Simulation summary

InB5Al2N8 (I-4m2), In_Al^{0}, 32-atom supercell, referenced to the pure elements by TPSS (remark: doubtful: it includes the strain energy of another functional's geometry) → energy of formation 5.36 eV
LiSbSeS (Pm) by PET-OMat-S (machine-learned potential) (remark: doubtful: the cell and its end members may not have kept one structure) → formation energy referenced to the P21/m phases of LiSbS2 and LiSbSe2 9.041 meV per atom
Ti2TaVSi4 (Pmm2), Ta_V^{0}, supercell size: 32 atoms by PBE → average outward breathing displacement of the defect's nearest neighbours 0.063 angstrom, maximum host-atom displacement 0.140 angstrom
W2SSe3 (P21/m), isolated sheet, thickness of 2 layers by GLLB-SC (remark: doubtful) → CBM effective mass 0.79 m0